First-principles data

Compound	Symmetry	Theory	Width of the hyperbolic frequency range [eV]	⟨ε_2^inter⟩ (800–2500 nm)
Hf6PdSb2	P-62m	DFT-r2SCAN	0.04	29
Mg4HfZn5	P4/mmm	DFT-r2SCAN	0.00	73
CaTa4N6	Cmcm	DFT-r2SCAN	0.00	18
AgAu4Bi	P6/mmm	DFT-r2SCAN	0.00	31